We ran r2SCAN on TiFeNiZn (space group No. 216) (in the unit cell of TiFeNiAl) (remark: doubtful) and found that its D(E) averaged from about 0.2 eV below to about 0.2 eV above EF is 0.878 states/eV per atom, its avg. Fermi velocity vF is 2.886 10⁵ m/s, its electron spin polarization in an energy window around EF is -11.99 % and its highest spin magnetic moment among all atomic sites is 1.692 μ_B.
When B11 TiAu (space group No. 129) ([001] axis strained uniaxially by +1.6%) is calculated with r2SCAN-L, the D(E) averaged from about 0.2 eV below to about 0.2 eV above EF is 0.515 states/eV per atom, the avg. Fermi velocity vF is 4.061 10⁵ m/s, the E(ε) − E(0) is 0.905 meV atom⁻¹ and the axial stress under uniaxial loading (tensile positive) is 1.151 GPa.